First-principles data

## Hf3GeN2 in P63/mmc
WC results
average DOS within approximately ±0.4 eV of the Fermi level: 0.304 states/eV per atom